## manganese metagermanate (P6_3/mmc, hexagonal)
r2SCAN results
modulus of rigidity (G): 54 GPa
elastic modulus (E): 146 GPa

## MnNb4Te4 (P4/m, tetragonal)
r2SCAN results
modulus of rigidity (G): 9 GPa
elastic modulus (E): 22 GPa